First-principles data

OH-terminated amorphous SiO2 (4.1 OH nm⁻²), p-toluidine adsorbed, surface cell area 1.45 nm² by transition-state theory on r²SCAN+rVV10 (remark: not checked against measurements; one patch of a glass that a learned potential made; the slab has a lower form) -> Arrhenius activation energy of molecular desorption (250 °C) 1.04 eV, log10 of the prefactor of molecular desorption in s⁻¹ (250 °C) 18.6, log10 of the rate constant of molecular desorption in s⁻¹ (150 °C) 6.1, log10 of the rate constant of molecular desorption in s⁻¹ (250 °C) 8.5, log10 of the rate constant of molecular desorption in s⁻¹ (350 °C) 10.1, log10 of the rate constant of molecular desorption in s⁻¹ (450 °C) 11.3